At the HSE06 level, Si2OS3 (P-4n2) shows a computed min. direct gap of 3.91 eV.